DFT results

ZrCoH$_3$ (Cmcm), (100) surface, slab thickness = 5.3 Å by PBE -> E$_{vac}$ − E$_F$ 3.6 eV
La7Ni3 (P63mc), Pd substituting for Ni, 16.7% Pd by r2SCAN -> mean density of states in a window of roughly ±0.4 eV centred on E$_F$ 1.037 states/eV per atom
InGaPAs (R3m), (11-20) surface, 6.2 Å film by r2SCAN -> E$_{vac}$ − E$_{CBM}$ 4.6 eV
argutite (GeO$_2$), (100) surface, slab thickness = 11.1 Å by HSE06@PBE -> E$_{vac}$ − E$_{VBM}$ 9.8 eV
AlB$_3$N$_4$ (Pm), neutral N vacancy defect (VN) (site 1 of 4), periodic cell with 32 atoms by r2SCAN+rVV10 -> net spin magnetic moment per cell 1 μB, largest on-site spin moment 0.139 μB
TaCuAl$_{10}$ (P$\bar{1}$), neutral Al vacancy defect (VAl) (next to 9 Al and 3 Cu), vs. pure elements, 36 atoms/cell by MACE-MPA-0 (machine-learned potential) -> formation energy 0.6 eV
zinc-blende Si$_{0.5}$Ge$_{0.5}$ (F$\bar{4}$3m), neutral Ge on the Si site (GeSi), periodic cell with 32 atoms by HSE06@PBE -> calculated widest gap in the density of states around E$_F$ 1.096 eV, calculated E$_{LUMO}$ − E$_{HOMO}$ 1.096 eV; vs measured: Si0.5Ge0.5 (alloy, amorphous): optical gap 1.43 eV (film, hydrogenated a-Si,Ge:H, about 50 at.% Ge, magnetron sputtered, Tauc plot)
ordered Cd$_{0.5}$Zn$_{0.5}$S (P3m1), (11$\bar{2}$0) surface, slab thickness = 3.9 Å by r2SCAN -> calculated minimum direct band gap 3.100 eV
ordered Sn$_{0.5}$Si$_{0.5}$O$_2$ (Pmn2$_1$), (100) surface, slab thickness = 7.4 Å by LDA -> E$_{vac}$ − E$_{CBM}$ 6.2 eV
K2O6BrCl (R3m) by PBEsol -> mean high-frequency relative permittivity 2.663, zero-frequency electronic refractive index (directional average) 1.632, extraordinary minus ordinary refractive index -0.135
FeCoPtNi (Pmmm) by PBEsol -> unit-cell parameter a 3.588 Å, unit-cell edge length b 3.610 Å, lattice parameter c 3.687 Å
B2 RuAl, (110) surface, slab thickness = 6.3 Å by PBE (remark: doubtful: it includes the strain energy of another functional's geometry) -> surface energy per unit area 2.2 J/m^2